DFT results

1. CH3OH* → CH3O* + H* on Ir(111) already carrying 13.6 × 10¹⁴ F adatoms/cm², 1.03 nm² surface supercell: r²SCAN+rVV10//rev-vdW-DF2 (remark: the same calculation in rev-vdW-DF2 missed its lab check on clean surfaces' barriers) activation barrier from the adsorbed reactant 1.91 eV, reverse activation barrier from the separately adsorbed products 0.65 eV, energy of the transition state less that on the clean surface, both relative to the gas -0.28 eV
2. loss of one Cl atom from adsorbed Mo(CH3)Cl to the Mo(321) surface, leaving Mo(CH3)* and Cl*: optB88-vdW//rev-vdW-DF2 (remark: the same calculation in rev-vdW-DF2 missed its lab check) activation barrier from the adsorbed reactant 0.05 eV